DFT results

Task: estimate the r2SCAN+rVV10 result for La replacing Mo in 3R-moly disulfide [R3m, rhombohedral] (remark: this charge state isn't settled).
Answer: distance from the La atom to its nearest neighbour, S (charge -1) 2.68 Å and displacement of the La atom from the lattice site (charge -1) 0.01 Å